Computed values

## Σ43 (335)[1-10] symmetric tilt grain boundary in fcc Al
r²SCAN results
nearest-neighbor Al-Al distance (shortest): 2.67 angstrom

## the Σ29 (520)[001] symmetric tilt grain boundary in CsCl-type NiAl
r²SCAN results
nearest-neighbor Al-Al distance (shortest): 2.54 angstrom
minimum Al–Ni separation: 2.35 angstrom
nearest-neighbor Ni-Ni distance (shortest): 2.36 angstrom